Simulation summary

Calculations on substitutional Ti on the Nb site (TiNb) in Nb2Rh9Zn (P4/mmm) (dopant: Ti, 12.5%) with r2SCAN yield an a-axis lattice constant of 3.848 angstrom, a lattice parameter c of 11.49 angstrom, a doped-site bond distance d_avg, averaged over the 12 nearest neighbours of 2.709 angstrom and a volume change per atom of -0.302 %.
With HSE06, we obtain for Na2AgTlF6 (R3) an a-axis lattice constant of 5.866 angstrom and a lattice parameter c of 15.60 angstrom.
With r2SCAN, we obtain for Sr5InGe2 (Fmmm) an a-axis lattice constant of 11.77 angstrom, a lattice constant b of 11.77 angstrom and a lattice parameter c of 16.30 angstrom.
With r2SCAN, we obtain for Li2NiCuO4 (P2/m) an a-axis lattice constant of 4.981 angstrom, a lattice constant b of 2.760 angstrom and a lattice parameter c of 5.047 angstrom.
With r2SCAN+D3(BJ), we obtain for MgC5P2H16O9Cl2 (P-1) an a-axis lattice constant of 7.298 angstrom, a lattice constant b of 8.261 angstrom and a lattice parameter c of 11.71 angstrom.
Calculations on Zr3Co2Zn (P4/mmm) with r2SCAN yield an a-axis lattice constant of 3.226 angstrom and a lattice parameter c of 9.588 angstrom.
With r2SCAN, we obtain for SrPdAuSn2 (P4/nmm) an a-axis lattice constant of 4.687 angstrom, a lattice parameter c of 10.94 angstrom, a ρ of 8.684 g/cm³, a ⟨dNN⟩ of 2.854 angstrom and a separation of the closest pair of atoms of 2.637 angstrom.
With r2SCAN, we obtain for Ti4GaGe7 (C2) an a-axis lattice constant of 5.181 angstrom, a lattice constant b of 5.180 angstrom and a lattice parameter c of 14.49 angstrom.
Calculations on substitutional Bi on the Pt site (BiPt) (site 5 of 5) in ordered PtSe1.8Te0.2 (P1) (on 1 of 10 sublattice sites) with r2SCAN+rVV10 yield an a-axis lattice constant of 3.768 angstrom, a lattice constant b of 6.582 angstrom, a lattice parameter c of 14.26 angstrom, a doped-site bond distance d_avg, averaged over the 6 nearest neighbours of 2.867 angstrom and a volume change per atom of 4.631 %.
Calculations on substitutional Ti on the Mo site (TiMo) in lacunar spinel Mo4AlS8 (F-43m) (on 1 of 8 sublattice sites) with PBEsol yield an a-axis lattice constant of 9.681 angstrom, a doped-site bond distance d_avg, averaged over the 9 nearest neighbours of 2.632 angstrom and a volume change per atom of 0.568 %.
Calculations on BaPbOsO6 (C2) with r2SCAN yield an a-axis lattice constant of 5.688 angstrom, a lattice constant b of 9.845 angstrom, a lattice parameter c of 5.454 angstrom, a ρ of 6.859 g/cm³, a ⟨dNN⟩ of 2.023 angstrom and an average distance from Pb to its 6 nearest neighbors of 2.323 angstrom.
With r2SCAN, we obtain for Au4In10Bi (P-1) an a-axis lattice constant of 4.688 angstrom, a lattice constant b of 8.253 angstrom and a lattice parameter c of 10.92 angstrom.
With r2SCAN, we obtain for W6PtNi (P4/mmm) an a-axis lattice constant of 3.934 angstrom and a lattice parameter c of 7.796 angstrom.
With r2SCAN, we obtain for substitutional Pt on the Ir site (PtIr) in Mo2Ir3Rh3 (P-6m2) (on 1 of 9 sublattice sites) an a-axis lattice constant of 5.482 angstrom, a lattice parameter c of 4.370 angstrom, a doped-site bond distance d_avg, averaged over the 12 nearest neighbours of 2.737 angstrom and a volume change per atom of 0.307 %.
Calculations on substitutional Ru on the Bi site (RuBi) in eulytite-type Bi4Ge3O12 (on 1 of 8 sublattice sites) with r2SCAN yield an a-axis lattice constant of 10.43 angstrom, a doped-site bond distance d_avg, averaged over the 3 nearest neighbours of 1.963 angstrom and a volume change per atom of -3.258 %.
With HSE06, we obtain for substitutional Bi on the Ba site (BiBa) (8-fold site) in monoclinic Ba2TiO4 (on 1 of 8 sublattice sites) an a-axis lattice constant of 6.258 angstrom, a lattice constant b of 7.697 angstrom, a lattice parameter c of 12.26 angstrom, a doped-site bond distance d_avg, averaged over the 8 nearest neighbours of 2.891 angstrom and a volume change per atom of 0.944 %.